Cd2Se3S (Pc), (001) surface; r2SCAN+rVV10; surface energy: 0.45 J m⁻²
InAl2BiSb2 (P-4m2), (201) face; r2SCAN+rVV10 (remark: may be polar); surface energy: 0.70 J m⁻²